First-principles data

PBEsol gives Y2Pt6Si (space group R-3m) a ΔHf of -1.09 eV atom⁻¹. mBEEF predicts that the (0 1 0) ordered Mg0.2Zn0.8Se0.8Te0.2 surface (space group Cm, no. 8) (8.2 Å thick film) has an ionization energy of 6.17 eV. r2SCAN predicts that InMg3 (space group P6_3/mmc, no. 194) has a density of states within about 0.4 eV of the Fermi energy of 0.386 states/eV per atom. r2SCAN gives the (0 1 0) AgCs2Cl7 surface (space group I4/mmm, no. 139) (3.8 Å thick film) a surface energy γ of 0.13 J m⁻². HSE06 gives the (1 1 0) ordered LaIn0.5Ga0.5 surface (space group Fm-3m, no. 225) (10.8 Å thick film) a density of states within about 0.2 eV of the Fermi energy of 0.529 states/eV per atom. BEEF-vdW predicts that Mg substituting for In in BaInBi4 (space group F-43m) (1 in 4) (remark: doubtful) has a density of states within about 0.4 eV of the Fermi energy of 0.601 states/eV per atom. PBEsol gives a Bi substitutional on Y (Bi_Y) (site 2 of 2) in ScY3La2Te6 (space group C2/m, no. 12) (doped with 11.1% bismuth) a density of states within about 0.4 eV of the Fermi energy of 0.641 states/eV per atom. LDA+U gives the (11-20) LiNbO3-type TiMgO3 surface (space group R3c, no. 161) (7.6 Å thick film) an ionization energy of 6.97 eV.